First-principles data

formula  symmetry  case  theory  result  experiment
F5 In1 Sr1  C2/c  at 300 K  r2SCAN  lattice thermal conductivity along the a axis 2.5 W/m-K; b-axis lattice thermal conductivity 1.8 W/m-K; κ_lat (c axis) 2.5 W/m-K  -
wurtzite boron monophosphide  -  at 600 K  r2SCAN  lattice thermal conductivity κL 160 W/m-K; isotopically pure κph 160 W/m-K; polycrystalline lattice thermal conductivity (100 nm grain size) 62 W/m-K; phononic thermal diffusivity 52 mm²/s; CV per unit volume 3.03 MJ/(m³ K); heat-capacity-weighted mean anharmonic linewidth relative to frequency (%) 0.41  -
HfAuGa  F-43m  at 600 K  r2SCAN  lattice thermal conductivity κL 7.8 W/m-K; isotopically pure κph 7.9 W/m-K; polycrystalline lattice thermal conductivity (100 nm grain size) 4.4 W/m-K; phononic thermal diffusivity 3.8 mm²/s; CV per unit volume 2.04 MJ/(m³ K); heat-capacity-weighted mean anharmonic linewidth relative to frequency (%) 1.1  -
BaMn2O4  P21/m  at 600 K  r2SCAN+U  lattice thermal conductivity along the a axis 5.6 W/m-K; b-axis lattice thermal conductivity 1.9 W/m-K; κ_lat (c axis) 1.9 W/m-K  -
9R-BaMnO3  R-3m  at 600 K  r2SCAN+U  lattice thermal conductivity along the a axis 3.0 W/m-K; b-axis lattice thermal conductivity 3.0 W/m-K; κ_lat (c axis) 3.7 W/m-K  -
ditantalum pentoxide (Ta2O5)  Pmmn  at 300 K  r2SCAN  lattice thermal conductivity along the a axis 10 W/m-K; b-axis lattice thermal conductivity 4.8 W/m-K; κ_lat (c axis) 18 W/m-K  Ta2O5 (phase not stated): thermal conductivity = 0.2 W/(m K) (thin film coating, photothermal displacement)
Ga3 Ge2 O14 Sr3 Ta1  P321  at 600 K  r2SCAN  lattice thermal conductivity κL 1.1 W/m-K; isotopically pure κph 1.1 W/m-K; polycrystalline lattice thermal conductivity (100 nm grain size) 1.1 W/m-K; phononic thermal diffusivity 0.41 mm²/s; CV per unit volume 2.81 MJ/(m³ K); heat-capacity-weighted mean anharmonic linewidth relative to frequency (%) 6.6  -
silicon(IV) selenide (SiSe2)  P2_1/c  at 300 K  r2SCAN+rVV10  lattice thermal conductivity κL 2.5 W/m-K; isotopically pure κph 2.6 W/m-K; polycrystalline lattice thermal conductivity (100 nm grain size) 1.9 W/m-K; phononic thermal diffusivity 1.8 mm²/s; CV per unit volume 1.38 MJ/(m³ K); heat-capacity-weighted mean anharmonic linewidth relative to frequency (%) 1.0  -